First-principles data

- tetragonal Mo4CoSiB2 in I4/mcm, No. 140: r²SCAN total magnetic moment per atom 0.28 μB per atom
- tetragonal CsLa2Br4Cl in P4/mbm, No. 127: HSE06+D3 formation enthalpy -2.09 eV/atom
- orthorhombic InI in Cmcm, No. 63: HSE06 computed band gap 1.41 eV
- BaZrN2 in P4/nmm: r²SCAN+rVV10 formation enthalpy -1.60 eV/atom
- monoclinic GaAlTe2 in Cm, No. 8: r²SCAN+D4 total magnetic moment per atom 0.00 μB per atom
- tetragonal K4PbMnTe4 in I-4, No. 82: PBE average volume per atom 44.7 Å³/atom
- Cs2PbF6 in P-3m1: HSE06 computed minimum direct band gap 5.81 eV
- EuCu2Si2 in I4/mmm: r²SCAN average volume per atom 16.4 Å³/atom
- AlGeSbO6 in P312: r²SCAN computed band gap 3.16 eV
- orthorhombic PrAcN2 in Cmmm, No. 65: r²SCAN average volume per atom 24.1 Å³/atom
- cubic NaLi2As in Fm-3m, No. 225: r²SCAN+rVV10 computed band gap 1.64 eV
- triclinic Mn2OF5 in P1, No. 1: HSE06 total magnetic moment per atom 0.00 μB per atom
- scheelite-type AgReO4, gap: HSE06, wavelength: 1550, thickness: 500: r²SCAN with spin-orbit coupling, by independent particles and with the shift to HSE06's gap, where absorption reaches 1 per μm (remark: by direct transitions alone, 0.13 eV above the indirect gap) absorption onset (α = 1 μm⁻¹) with SOC 3.66 eV
- triclinic Sb(NH3)Cl7 in P1, No. 1: r²SCAN+D4 crystallographic density Dx 2.51 g cm⁻³, energy relative to competing phases 77 meV/atom
- tetragonal Mn2OSe in I-42d, No. 122: r²SCAN formation enthalpy -1.40 eV/atom
- cubic Ti3Mn in Pm-3n, No. 223: PBEsol formation enthalpy 0.06 eV/atom